First-principles data

When K$_4$NdEr$_3$Se$_8$ (R-3m, no. 166) is calculated with r2SCAN+rVV10, the E$_{form}$ is -2.04 eV per atom. When YCrRh4Ga2 (P4/mmm) is calculated with r²SCAN, the E$_{form}$ is -0.67 eV per atom.